Calculated properties

formula & symmetry & system & method & result \\
\hline
BaB$_2$HfO$_6$ & R-3 & -1% [11-20] uniaxial strain & DFT-HSE06 & computed bandgap 6.8 eV \\
Cs2SnCl4I2 & I4/mmm & - & revM11 & computed bandgap 6.9 eV \\
Zn$_5$Mg$_2$S$_7$ & R3m & at the lattice parameters of Mg$_2$Cd$_5$S$_7$ & DFT-r2SCAN & computed bandgap 2.1 eV \\
Ta2Cu & Fmmm & - & DFT-PBEsol & V/N 16 Å^3/atom \\
TiScY & I4mm & - & DFT-PBEsol & softest optical mode frequency at q = 0 (negative if unstable) 114.9 cm-1 \\
Pd$_2$Mg$_5$Sr & Immm & - & optPBE-vdW & V/N 23 Å^3/atom \\
IrCo$_3$Nb$_4$ & I4/mmm & -3% [110] uniaxial strain & DFT-HSE06 & computed bandgap 0.0 eV \\
Zn5NiO6 & C2/m & - & HISS & effective mass of electrons 0.28 m0 \\